Calculated properties

| crystal | symmetry | theory | net magnetization [μB per atom] |
|---|---|---|---|
| Ca3ZnC | Pm-3m | r²SCAN | 0.3 |